With LDA, we obtain for a sheet of InSbSSe<sub>2</sub> in P3m1, #156 (1-layer-thick film) a mean electron effective mass of 0.16 m_e.
With LDA, we obtain for Al<sub>2</sub>GaB<sub>3</sub>N<sub>6</sub> in P31m, #157 a volume of 8.1 Å³/atom.
Calculations on a neutral C-on-N antisite in Nb6C3N in R3 (40-atom cell, from the pure elements) with PET-OMAD-S (machine-learned potential) yield a formation energy of 1.49 eV.
Calculations on a neutral missing iron atom (v<sub>Fe</sub>) (next to 3 Fe and 7 Ga) in ZrFe<sub>5</sub>Ga<sub>7</sub> in Cm, #8 (26-site supercell) with r2SCAN yield a density of states within about 0.4 eV of the Fermi level of 0.455 states/eV per atom, a spin polarisation near the Fermi level of -26.12 %, a net spin moment of the cell of 20.51 μB and a largest spin moment on one atom of 2.731 μB.
Calculations on neutral aluminum on the magnesium site (Al<sub>Mg</sub>) in CaMgAl<sub>4</sub> in F-43m, #216 (48-atom simulation cell, with respect to the elemental phases) with HSE06 (remark: doubtful: it includes the strain energy of another functional's geometry) yield a formation energy of 0.73 eV.
Calculations on neutral interstitial platinum (Pt<sub>i</sub>) in HfPt<sub>4</sub>Se<sub>10</sub> in P-3m1, #164 (45-site supercell) with r2SCAN+D3(BJ) yield a largest shift of a host atom of 0.226 Å.
Calculations on GaBiTe<sub>2</sub> in R-3m, #166 with PBEsol yield an elastic constant C44 of 47.87 GPa, a Poisson's ratio (Hill average) of 0.199, a longitudinal speed of sound in a polycrystal of 3.236 km/s, a transverse speed of sound in a polycrystal of 1.985 km/s and an elastic Debye temperature of 210.6 K.
With optB88-vdW, we obtain for Ca3Ir2Ge4 in C2/m (remark: doubtful: it includes the strain energy of another functional's geometry) a formation energy of -0.63 eV/atom.
With PBEsol, we obtain for the (11-20) surface of Ti4GaAlN2 in P-6m2 (4.5 Å film) a density of states within about 0.2 eV of the Fermi level of 0.594 states/eV per atom.
Calculations on nickel replacing cobalt (Ni<sub>Co</sub>) in TaMnCoGa in F-43m, #216 (site fraction 1/8) with PET-OMat-S (machine-learned potential) yield a substitution energy of 0.28 eV.
With SOGGA, we obtain for strontium nickelate (SrNiO<sub>3</sub>) in P6<sub>3</sub>mc, #186 a mean electronic relative permittivity of 6.311 and a long-wavelength refractive index (mean over directions) of 2.512.
With HSE06, we obtain for the (100) face of YPt<sub>3</sub>As in I4mm, #107 (film 6.0 angstroms in thickness) a density of states within about 0.2 eV of the Fermi level of 0.349 states/eV per atom.
Calculations on the (010) surface of VRuO3 in P-1 (8.5 Å film) with PBEsol (remark: doubtful) yield a work function of 4.41 eV.
With HSE06+D3, we obtain for Bi<sub>2</sub>S<sub>2</sub>Te in R3m, #160 a calculated smallest direct gap of 1.246 eV.
With LDA, we obtain for lead replacing indium (Pb<sub>In</sub>) (site 3 of 4) in LaY<sub>2</sub>In<sub>9</sub> in P4/mmm, #123 (site fraction 1/18) (remark: doubtful: it includes the strain energy of another functional's geometry) a substitution energy of 0.26 eV.
Calculations on tantalum replacing niobium (Ta<sub>Nb</sub>) (site 2 of 3) in Nb<sub>5</sub>Ir<sub>4</sub>Zn in P4/mmm, #123 (site fraction 1/20) with r2SCAN yield a lattice constant a of 2.861 Å, a lattice constant c of 19.39 Å, a mean distance from the doped site to its 12 nearest neighbours of 2.820 Å and a change in volume per atom of 0.007 %.
Calculations on a neutral missing oxygen atom (v<sub>O</sub>) (site 2 of 3) in Ca<sub>3</sub>ZnO<sub>4</sub> in Pmn2<sub>1</sub>, #31 (32-atom simulation cell, with respect to the elemental phases) with r2SCAN yield a formation energy of 5.50 eV.
Calculations on CaAlF<sub>6</sub> in Fm-3m, #225 with PBEsol yield a volume of 16.4 Å³/atom.
Calculations on the (010) face of CdZn<sub>3</sub>Se<sub>2</sub>Te<sub>2</sub> in Cm, #8 (film 10.5 angstroms in thickness) with HISS yield a calculated band gap of 2.74 eV.
With LDA, we obtain for a sheet of ZrSHBr in R3m, #160 (number of layers: 2) (remark: doubtful) an electron affinity of 6.31 eV.
Calculations on ordered Zn<sub>0.2</sub>Cd<sub>0.8</sub>Se in I-4, #82 with PBEsol+D3 (remark: doubtful: it includes the strain energy of another functional's geometry) yield a formation energy of -0.54 eV/atom.
Calculations on a (100) film of HfZrMo (~8 Å thick, outermost Zr replaced by Ti) with HISS yield a calculated band gap of 0.00 eV.
With r2SCAN+D3(BJ)-ATM, we obtain for zirconium tetrafluoride (ZrF<sub>4</sub>) in Ccce, #68 (remark: doubtful) a hole mass (harmonic mean over directions) of 3.083 m_e.
Calculations on the (110) face of Fe<sub>5</sub>CoPt<sub>4</sub> in Pmmm, #47 (film 6.5 angstroms in thickness) with HSE06 (remark: doubtful: it includes the strain energy of another functional's geometry) yield a surface energy of 1.80 J/m2.